Computed values

Task: estimate the DD-PBE0 on HSE06 geometries result for a defect pair of a Nb-on-Zr substitution and H in an interstitial position in monoclinic zirconium(IV) oxide [P2₁/c] (charge +1, spin 1/2, about C1 symmetry, nucleus: Zr with 7 O at 2.05 to 2.26 Å, 3.54 Å from the atom with the most spin) (remark: hardly checked against measurements for such a metal; the isotropic part lacks core polarization).
Answer: anisotropic component (A∥ − A_iso)/2 of the ⁹¹Zr hyperfine tensor -0.49 MHz

Q: What does DD-PBE0 on HSE06 geometries give for a defect pair of a Ti-on-Hf substitution and an Y-on-Hf substitution in ordered Hf₀.₅Zr₀.₅O₂ [Pc] (polar orthorhombic phase, Hf and Zr in alternate (001) planes, charge 0, spin 1/2, about C1 symmetry, nucleus: Zr with 7 O at 2.03 to 2.29 Å, 2.27 Å from the atom with the most spin) (remark: hardly checked against measurements for such a metal; a lower, rearranged state exists; the isotropic part lacks core polarization)?
A: The anisotropic component (A∥ − A_iso)/2 of the ⁹¹Zr hyperfine tensor is -0.53 MHz.